Within r²SCAN+rVV10, a neutral Se vacancy in NaAcTeSe (space group R3m, No. 160) is found to have a vacancy-induced change in total magnetic moment of 0.00 μ_B.
Cu8WMo3Te16 (space group P-4m2, No. 115) was studied in r²SCAN+rVV10, where its net magnetic moment μ equals 0.0 μB per atom.
NH4Cd2F5 (space group Pmmn, No. 59) was studied in r²SCAN+rVV10, where its ΔE vs. competing phases equals 29 meV per atom.
CsY10Ni8Bi8Te4 (space group Pm, No. 6) was studied in r²SCAN+rVV10, where its calculated density equals 7.25 g/cm3, its ΔE vs. competing phases equals 23 meV per atom, its cohesion energy equals 4.62 eV per atom and its DOS at the Fermi level equals 0.10 per eV per atom.
CdTe (space group Pnnm, No. 58) was studied in r²SCAN+rVV10, where its shear modulus μ equals 12 GPa and its Young's modulus equals 32 GPa. As measured, CdTe (F-43m) has a shear modulus of 14.2 GPa. As measured, CdTe (zincblende, F-43m) has a Young's modulus of 37 GPa.
Within r²SCAN+rVV10, NiAg2Sn3 (space group P63/mmc, No. 194) is found to have a ΔEf of 0.0 eV per atom.
CsRbIn2Sb2Te2 (space group P-1, No. 2) was studied in r²SCAN+rVV10, where its weighted surface energy of the Wulff shape equals 0.28 J/m^2, its fraction of the Wulff shape covered by the predominant {hkl} family equals 30 %, its Wulff shape flatness equals 1.15, its elongation of the equilibrium crystal habit equals 1.83, its equilibrium morphology sphericity equals 0.85 and its formation energy ΔEf for a 5 nm crystallite equals -0.567 eV per atom.
Within r²SCAN, HfAu (space group P4/nmm) is found to have a ΔEf of -0.6 eV per atom.
FePd2 (space group P-3m1, No. 164) was studied in r²SCAN, where its weighted surface energy of the Wulff shape equals 1.48 J/m^2, its fraction of the Wulff shape covered by the predominant {hkl} family equals 42 %, its Wulff shape flatness equals 1.27, its elongation of the equilibrium crystal habit equals 1, its equilibrium morphology sphericity equals 0.90 and its formation energy ΔEf for a 5 nm crystallite equals 0.065 eV per atom.
CuInMo3O8 (space group P63mc, No. 186) was studied in HSE, where its computed band-gap energy equals 1.8 eV.
Cu3NbO4 (space group I23) was studied in r²SCAN+U, where its average volume per atom equals 13 Å³/atom.
Within r²SCAN, Sc6Cu17Al7 (space group Fm-3m, No. 225) is found to have a shear modulus μ of 65 GPa and a Young's modulus of 166 GPa.
Nd2NiGe3 (space group Imm2, No. 44) was studied in r²SCAN, where its calculated density equals 7.41 g/cm3, its ΔE vs. competing phases equals 49 meV per atom and its DOS at the Fermi level equals 0.48 per eV per atom.
BeGeAs2 (space group Pna21, No. 33) was studied in r²SCAN+rVV10, where its bulk modulus B0 equals 78 GPa.
YNi (space group Cmcm, No. 63) was studied in r²SCAN, where its calculated density equals 6.10 g/cm3, its ΔE vs. competing phases equals -24 meV per atom, its cohesion energy equals 4.76 eV per atom and its DOS at the Fermi level equals 0.74 per eV per atom.
Within r²SCAN, a neutral O vacancy in 2H delafossite CuAlO2 is found to have a vacancy-induced change in total magnetic moment of 0.00 μ_B.
PdAg4Au7 (space group P-3m1, No. 164) was studied in RPBE (remark: on (0001)), where its DFT-RPBE potential of zero charge (pzc) equals 0.35 V and its EDL capacitance calculated with the RPBE functional equals 13.9 μF/cm².
A dilute O solute in NbW2C3 (space group P-62m) was studied in r²SCAN, where its heat of solution of oxygen on the carbon sublattice equals -3.69 eV, its enthalpy of solution of O substituting for C at the solubility limit equals -0.14 eV and its volume change per O atom substituting for C equals -0.5 Å3.
Within GGA-PBEsol, Ag4CdAl3 (space group P3m1, No. 156) is found to have a shear modulus μ of 38 GPa and a Young's modulus of 102 GPa.
Mg8CdMo15O32 (space group Cm, No. 8) was studied in r²SCAN+U, where its ΔEf equals -2.2 eV per atom.
Zn3SbTe2(110) (space group Cmc21, No. 36) was studied in r²SCAN+rVV10, where its surface formation energy equals 0.4 J/m^2.
Within r²SCAN+rVV10, MgAl2SiN4 (space group P21, No. 4) is found to have a bulk modulus B0 of 201 GPa.
NH4Mo7S14·3NH3 (space group P3, No. 143) was studied in r²SCAN+rVV10, where its shear modulus μ equals 18 GPa and its Young's modulus equals 44 GPa.
Within r²SCAN, Sr2La2Sc2O7S (space group Cmmm, No. 65) is found to have an average volume per atom of 16 Å³/atom.